tetragonal Ba₂GeBi₅ (#107) by optB88-vdW → density of states within about 0.4 eV of the Fermi energy 0.522 states/eV per atom
trigonal Li₂ThBr₆ (#162), ultrathin sheet, 1 layer by rVV10 → formation energy -1.87 eV atom⁻¹